DFT results

1. bilayer of a-Al<sub>2</sub>O<sub>3</sub> on top of a-InGa<sub>3</sub>Zn<sub>2</sub>O<sub>8</sub>, Ga atom (bonded to 5 O at 1.94 to 2.06 Å; 0.7 Å into the amorphous Al2O3 from the interface) in a stack: r2SCAN ΔSCF on HSE06 geometries (remark: atoms' shifts narrowly missed their lab check; one small model of the interface; includes this model's interface dipole) core-level Ga 2p binding-energy shift (relative to the mean line inside the amorphous InGa3Zn2O8) 0.39 eV
2. IGZO (P2/m), Ga on the Zn site (Ga<sub>Zn</sub>), Ga and Zn ordered in rows, charge +1, atom: Ga with 5 O at 1.87 to 2.25 Å, part of the defect: r2SCAN ΔSCF (remark: such values missed their lab check, which had only other elements) core-level Ga 2p binding-energy shift (relative to the perfect crystal) 0.63 eV, initial-state part of the Ga 2p shift (relative to the perfect crystal) 0.63 eV, final-state (screening) part of the Ga 2p shift (relative to the perfect crystal) 0.00 eV
3. GaN with SiO<sub>2</sub> films on its polar faces, Ga atom (bonded to 3 N at 1.97 to 2.12 Å and 1 Ga at 2.63 Å; 1.8 Å from the defect's centre; 6.2 Å into the GaN from the interface at the Ga face (0001) of GaN) at an N vacancy (charge -1; 5.9 Å into the GaN from the interface at the N face (000-1) of GaN) in a stack: PBEsol ΔSCF on HSE06 geometries (remark: atoms' shifts narrowly missed their lab check; one small model of the interface) core-level Ga 2p binding-energy shift (relative to the same atom without the defect) -0.71 eV, initial-state part of the Ga 2p shift (relative to the same atom without the defect) -0.23 eV, final-state (screening) part of the Ga 2p shift (relative to the same atom without the defect) -0.48 eV
4. non-crystalline In-Ga oxide of metal composition In:Ga = 1:2, Ga atom (neighbours O at 1.87, 1.97, 2.03 and 2.10 Å; H at 1.55 Å; nearest metal Ga at 2.78 Å; 1.55 Å from the defect) at interstitial H (charge -1; as H on metal; nearest metals Ga at 1.5 Å, Ga at 2.2 Å, Ga at 2.8 Å, Ga at 3.1 Å and Ga at 3.7 Å): LAK ΔSCF on r2SCAN geometries (remark: not checked against measurements; a learned potential made the glass; usually not the lowest form at this charge; includes a lasting rearrangement of the glass; without the cell's charged background, about 0.2 eV higher per unit of positive charge) core-level Ga 2p binding-energy shift (relative to its element's mean in the defect-free film) -0.52 eV
5. Ga<sub>2</sub>O<sub>3</sub> (amorphous), Ga atom (with a share of the trapped electrons; neighbours O at 1.90, 1.90, 1.92 and 2.25 Å; nearest metal Ga at 2.48 Å; 1.78 Å from the defect) at an O vacancy (charge 0; the missing O was bonded to 4 Ga; nearest metals Ga at 1.5 Å, Ga at 1.8 Å, Ga at 2.3 Å, Ga at 2.3 Å and Ga at 3.4 Å): LAK ΔSCF on r2SCAN geometries (remark: not checked against measurements; a learned potential made the glass) core-level Ga 2p binding-energy shift (relative to its element's mean in the defect-free film) -0.67 eV
6. amorphous In-Ga-Zn oxide (In:Ga:Zn = 2:1:1), Ga atom (neighbours O at 1.83, 1.87, 1.88 and 1.92 Å; nearest metal Ga at 2.73 Å; 2.25 Å from the defect) at an O vacancy (charge +2; the missing O was bonded to 2 Ga and 1 Zn; nearest metals Zn at 2.0 Å, Ga at 2.2 Å, Ga at 2.3 Å, Ga at 2.5 Å and Ga at 3.3 Å): HSE06 ΔSCF on r2SCAN geometries (remark: not checked against measurements; a learned potential made the glass; without the cell's charged background, about 0.2 eV higher per unit of positive charge) core-level Ga 2p binding-energy shift (relative to its element's mean in the defect-free film) 0.98 eV
7. amorphous Ga-Zn oxide (Ga:Zn = 1:5), Ga atom (neighbours O at 1.83, 1.86, 1.86 and 1.89 Å; nearest metal Zn at 2.83 Å), defect-free, quenched sample 2: HSE06 ΔSCF on r2SCAN geometries (remark: not checked against measurements; a learned potential made the glass) core-level Ga 2p binding-energy shift (relative to its element's mean in the defect-free film) 0.10 eV
8. gallium(III) nitride, F-P pair (F<sub>N</sub>–P<sub>N</sub>), charge 0, atom: Ga with 2 N at 1.98 to 1.99 Å, 1 P at 2.28 Å, 1 Ga at 2.51 Å and 1 F at 2.56 Å, 2.3 Å from the defect: HSE06 ΔSCF on r2SCAN geometries (remark: such values missed their lab check, which had only other elements) core-level Ga 2p binding-energy shift (relative to the perfect crystal) -0.67 eV
9. non-crystalline Ga-Zn oxide of metal composition Ga:Zn = 1:1, Ga atom (with a share of the trapped electrons; neighbours O at 1.87, 1.94 and 2.11 Å; nearest metal Zn at 2.39 Å; 1.45 Å from the defect) at an O vacancy (charge 0; the missing O was bonded to 1 Ga and 2 Zn; nearest metals Ga at 1.4 Å, Zn at 1.6 Å, Zn at 2.2 Å, Ga at 3.1 Å and Ga at 3.5 Å): HSE06 ΔSCF on r2SCAN geometries (remark: not checked against measurements; a learned potential made the glass) core-level Ga 2p binding-energy shift (relative to its element's mean in the defect-free film) -0.36 eV
10. non-crystalline In-Ga oxide of metal composition In:Ga = 1:5, Ga atom (neighbours O at 1.96, 2.02, 2.04, 2.06 and 2.23 Å; H at 1.61 Å; nearest metal Ga at 2.99 Å; 1.61 Å from the defect) at interstitial H (charge -1; as H on metal; nearest metals Ga at 1.6 Å, Ga at 2.6 Å, Ga at 3.1 Å, Ga at 3.2 Å and Ga at 3.3 Å): r2SCAN ΔSCF (remark: not checked against measurements; a learned potential made the glass; usually not the lowest form at this charge; without the cell's charged background, about 0.2 eV higher per unit of positive charge) core-level Ga 2p binding-energy shift (relative to its element's mean in the defect-free film) -0.48 eV
11. amorphous HfO2 on amorphous InGaZn4O7, Ga atom (bonded to 5 O at 1.84 to 2.26 Å; 1.8 Å into the amorphous InGaZn4O7 from the interface) in a stack: PBEsol ΔSCF on HSE06 geometries (remark: atoms' shifts narrowly missed their lab check; one small model of the interface) core-level Ga 2p binding-energy shift (relative to the mean line inside the amorphous InGaZn4O7) -0.40 eV, initial-state part of the Ga 2p shift (relative to the mean line inside the amorphous InGaZn4O7) -0.39 eV, final-state (screening) part of the Ga 2p shift (relative to the mean line inside the amorphous InGaZn4O7) -0.01 eV
12. amorphous Ga-Zn oxide (Ga:Zn = 1:2), Ga atom (neighbours O at 1.91, 1.93, 1.93, 1.96 and 1.97 Å; nearest metal Zn at 2.77 Å; 3.17 Å from the defect) at interstitial H (charge +1; as a hydroxyl; nearest metals Zn at 2.5 Å, Zn at 2.5 Å, Zn at 2.7 Å, Zn at 2.9 Å and Zn at 3.2 Å): LAK ΔSCF on r2SCAN geometries (remark: not checked against measurements; a learned potential made the glass; includes a lasting rearrangement of the glass; without the cell's charged background, about 0.2 eV higher per unit of positive charge) core-level Ga 2p binding-energy shift (relative to its element's mean in the defect-free film) -0.11 eV
13. amorphous mixed oxide of indium, gallium and zinc in the atomic proportions 2:1:2, Ga atom (with a share of the trapped electrons; neighbours O at 1.84, 1.85, 1.86 and 1.89 Å; nearest metal Ga at 2.96 Å; 2.4 Å from the defect) at an O vacancy (charge 0; the missing O was bonded to 1 In, 1 Ga and 1 Zn; nearest metals Zn at 1.7 Å, In at 1.8 Å, Ga at 2.4 Å, Zn at 2.9 Å and In at 3.2 Å): r2SCAN ΔSCF (remark: not checked against measurements; a learned potential made the glass) core-level Ga 2p binding-energy shift (relative to its element's mean in the defect-free film) 0.10 eV
14. amorphous mixed oxide of indium, gallium and zinc in the atomic proportions 5:1:3, Ga atom (neighbours O at 1.89, 1.89, 1.99 and 2.02 Å; H at 1.71 Å; nearest metal In at 3.01 Å; 1.71 Å from the defect) at an O vacancy holding one H (charge +1; as H on metal; the missing O was bonded to 1 Ga and 2 Zn; nearest metals Ga at 1.8 Å, Zn at 2.0 Å, Zn at 2.3 Å, Zn at 2.9 Å and Zn at 3.2 Å): r2SCAN ΔSCF (remark: not checked against measurements; a learned potential made the glass; without the cell's charged background, about 0.2 eV higher per unit of positive charge) core-level Ga 2p binding-energy shift (relative to its element's mean in the defect-free film) 0.60 eV
15. amorphous mixed oxide of indium, gallium and zinc in the atomic proportions 1:4:1, metal with a share of the trapped electrons at an O vacancy holding one H (charge -1; with two electrons trapped on metals): LAK ΔSCF on r2SCAN geometries (remark: not checked against measurements; a learned potential made the glass; without the cell's charged background, about 0.2 eV higher per unit of positive charge; some sites may ionize in a larger cell; some sites include a lasting rearrangement of the glass; most sites are probably less stable than at charge +1) core-level Ga 2p binding-energy shift (relative to its element's mean in the defect-free film, mean over 7 sites where that is Ga) -0.60 eV, core-level Ga 2p binding-energy shift (relative to its element's mean in the defect-free film, lowest of 7 sites where that is Ga) -1.05 eV, core-level Ga 2p binding-energy shift (relative to its element's mean in the defect-free film, highest of 7 sites where that is Ga) 0.18 eV
16. amorphous mixed oxide of indium, gallium and zinc in the atomic proportions 1:1:2, Ga atom (neighbours O at 1.87, 1.90, 1.93, 1.97 and 2.18 Å; nearest metal In at 2.94 Å; 2.25 Å from the defect) at interstitial H (charge +1; as a hydroxyl; nearest metals Ga at 2.3 Å, Zn at 2.4 Å, Zn at 2.5 Å, Zn at 2.6 Å and In at 3.1 Å): LAK ΔSCF on r2SCAN geometries (remark: not checked against measurements; a learned potential made the glass; without the cell's charged background, about 0.2 eV higher per unit of positive charge) core-level Ga 2p binding-energy shift (relative to its element's mean in the defect-free film) 0.19 eV
17. amorphous mixed oxide of indium, gallium and zinc in the atomic proportions 1:1:4, Ga atom (with a share of the trapped electrons; neighbours O at 1.83, 1.90 and 1.95 Å; nearest metal Zn at 2.44 Å; 2.75 Å from the defect) at an O vacancy holding one H (charge -1; as H on metal; the missing O was bonded to 2 Ga and 1 Zn; nearest metals Ga at 1.8 Å, Zn at 1.9 Å, Ga at 2.7 Å, Ga at 3.1 Å and Ga at 3.4 Å): LAK ΔSCF on r2SCAN geometries (remark: not checked against measurements; a learned potential made the glass; it may ionize in a larger cell; metals trap two of the electrons, and in HSE06 such forms are almost never as stable as charge +1; without the cell's charged background, about 0.2 eV higher per unit of positive charge) core-level Ga 2p binding-energy shift (relative to its element's mean in the defect-free film) -1.09 eV
18. amorphous In-Ga-Zn oxide (In:Ga:Zn = 1:3:6), Ga atom (neighbours O at 1.82, 1.89, 1.92, 2.03 and 2.05 Å; nearest metal Zn at 2.86 Å), defect-free, quenched sample 4: LAK ΔSCF on r2SCAN geometries (remark: not checked against measurements; a learned potential made the glass) core-level Ga 2p binding-energy shift (relative to its element's mean in the defect-free film) -0.25 eV
19. wurtzite AlN (P63mc), Ga on Al's site next to a vacancy of N, charge +1, atom: Ga with 3 N at 1.96 to 1.97 Å, part of the defect: r2SCAN ΔSCF (remark: such values missed their lab check, which had only other elements) core-level Ga 2p binding-energy shift (relative to Ga on Al's site at charge 0) 0.51 eV, initial-state part of the Ga 2p shift (relative to Ga on Al's site at charge 0) 0.87 eV, final-state (screening) part of the Ga 2p shift (relative to Ga on Al's site at charge 0) -0.36 eV
20. amorphous mixed oxide of indium, gallium and zinc in the atomic proportions 1:3:2, Ga atom (neighbours O at 1.81, 1.84, 1.85 and 1.87 Å; nearest metal Zn at 2.99 Å), defect-free, quenched sample 4: r2SCAN ΔSCF (remark: not checked against measurements; a learned potential made the glass) core-level Ga 2p binding-energy shift (relative to its element's mean in the defect-free film) -0.54 eV
21. amorphous mixed oxide of indium, gallium and zinc in the atomic proportions 4:1:1, Ga atom (neighbours O at 1.87, 1.90, 1.92 and 2.01 Å; H at 1.78 Å; nearest metal Ga at 3.13 Å; 1.78 Å from the defect) at an O vacancy holding one H (charge -1; as H on metal; the missing O was bonded to 1 In and 2 Ga; nearest metals Zn at 1.7 Å, In at 1.8 Å, In at 2.3 Å, In at 2.4 Å and Ga at 3.5 Å): HSE06 ΔSCF on r2SCAN geometries (remark: not checked against measurements; a learned potential made the glass; metals trap two of the electrons, and in HSE06 such forms are almost never as stable as charge +1; without the cell's charged background, about 0.2 eV higher per unit of positive charge) core-level Ga 2p binding-energy shift (relative to its element's mean in the defect-free film) -0.08 eV
22. amorphous In-Ga-Zn oxide (In:Ga:Zn = 1:2:1), Ga atom (neighbours O at 1.81, 1.86 and 1.92 Å; H at 1.55 Å; nearest metal Zn at 2.99 Å; 1.55 Å from the defect) at an O vacancy holding one H (charge -1; as H on metal; the missing O was bonded to 3 In and 1 Ga; nearest metals Ga at 2.3 Å, In at 2.3 Å, In at 2.4 Å, In at 2.5 Å and Zn at 3.1 Å): LAK ΔSCF on r2SCAN geometries (remark: not checked against measurements; a learned potential made the glass; it may ionize in a larger cell; metals trap two of the electrons, and in HSE06 such forms are almost never as stable as charge +1; includes a lasting rearrangement of the glass; without the cell's charged background, about 0.2 eV higher per unit of positive charge) core-level Ga 2p binding-energy shift (relative to its element's mean in the defect-free film) -0.10 eV
23. amorphous mixed oxide of indium, gallium and zinc in the atomic proportions 3:1:1, Ga atom (neighbours O at 1.87, 1.90, 1.91 and 2.18 Å; H at 1.63 Å; nearest metal Zn at 2.98 Å; 1.63 Å from the defect) at an O vacancy holding one H (charge -1; as H on metal; the missing O was bonded to 3 In and 1 Ga; nearest metals Ga at 1.7 Å, In at 2.4 Å, In at 2.6 Å, In at 2.9 Å and In at 3.4 Å): LAK ΔSCF on r2SCAN geometries (remark: not checked against measurements; a learned potential made the glass; it may ionize in a larger cell; metals trap two of the electrons, and in HSE06 such forms are almost never as stable as charge +1; includes a lasting rearrangement of the glass; without the cell's charged background, about 0.2 eV higher per unit of positive charge) core-level Ga 2p binding-energy shift (relative to its element's mean in the defect-free film) -0.13 eV
24. bilayer of a-Al<sub>2</sub>O<sub>3</sub> on top of a-In<sub>3</sub>GaZn<sub>2</sub>O<sub>8</sub>, Ga atom (bonded to 5 O at 1.88 to 2.06 Å; 4.1 Å into the amorphous In3GaZn2O8 from the interface) in a stack: r2SCAN ΔSCF on HSE06 geometries (remark: atoms' shifts narrowly missed their lab check; one small model of the interface) core-level Ga 2p binding-energy shift (relative to the mean line inside the amorphous In3GaZn2O8) -0.11 eV